crystal	space group	method	volume [Å³ per atom]
In3AlP3Sb	Cm	SCAN	26.2